LDA run on Sr2HfNbO6 (I4/m, tetragonal) finished: V/N = 12.9 Å3/atom
PBEsol run on GeSi2 (C2/m), +3.6% uniaxial strain along [100], other dimensions held finished: ⟨d_NN⟩ = 2.392 angstrom, distance from silicon to the closest atom in its first coordination shell = 2.374 angstrom, longest Si bond length in the first coordination shell = 2.434 angstrom
PBEsol run on ZrTaCN (P4/mmm, tetragonal), +1.6% uniaxial strain along [001] finished: density of states within about 0.2 eV of the Fermi energy = 0.332 states/eV per atom, average Fermi velocity = 8.593 10⁵ m/s, energy relative to the unstrained structure = 4.709 meV per atom, uniaxial normal stress (compression negative) = 8.669 GPa
r2SCAN+rVV10 run on InTaCl8 (P2) (remark: doubtful: it includes the strain energy of another functional's geometry) finished: enthalpy of formation = -1.49 eV/atom